First-principles data

slab model of the tetragonal HfO2 (100) surface (P42/nmc, free-standing, 8 cation layers), orientation given for a 3.6 × 3.6 × 5.2 Å bulk cell, excess oxygen bound as peroxide, 1 O per 37 Å² cell on each surface; one-shot HSE06 on r²SCAN+rVV10 orbitals and geometries (remark: this method missed its lab check; it may have no barrier to the lower form; only metastable; the k-mesh can miss a band edge); IP (bulk VBM, average of both sides): 7.78 eV
a free-standing (100) film of 6 cation layers cut from non-polar orthorhombic (Pbcn) Hf0.5Zr0.5O2, indexed on a 4.9 × 5.7 × 5.2 Å cell, Hf and Zr in alternate planes, at +3% biaxial strain, bare; r²SCAN+rVV10 (remark: not checked against measurements; the k-mesh can miss a band edge); energy from the valence band maximum to the vacuum level (average of both surfaces): 7.77 eV; electron affinity χ (two-surface average): 3.19 eV; calculated band gap (counting any surface states): 4.58 eV
a free-standing (111) film of 5 cation layers cut from polar orthorhombic (Pca21) ZrO2, polar axis c, with 1 NH3 taken up on each face per 46 Å² cell; r²SCAN+rVV10 (remark: not checked against measurements; sensitive to the arrangement of H; the k-mesh can miss a band edge); ionization energy at the positive polar face: 4.41 eV; ionization energy of the negative polar surface: 5.82 eV; electron affinity of the positive polar surface: 1.44 eV; EA (negative polar face): 2.85 eV; calculated band gap (counting any surface states): 2.96 eV